crystal & space group & case & functional & remark & e²qQ/h for ²⁵Mg [MHz] \\
\hline
cubic magnesium oxide (MgO) & Fm3̄m, no. 225 & Hf substitutional on Mg (HfMg), charge 0, spin 1, about C2h symmetry, nucleus: Mg with 6 O at 2.07 to 2.11 Å, 3.05 Å from the atom with the most spin, mean of 2 alike & DD-PBE0 on HSE06 geometries & the sign means little, as η is near 1 & -2.40 \\